When the (10-10) surface plane of NiAs-type IrSn (6.9 Å thick layer) is calculated with PBEsol, the average nearest-neighbor distance is 2.621 Å, the vertical distance between the film's topmost and bottommost nuclei is 5.130 Å and the minimum interatomic distance is 2.599 Å.
When TiSn2S6 [C2/m] is calculated with PBE+D3(BJ), the enthalpy of formation is -0.79 eV/atom.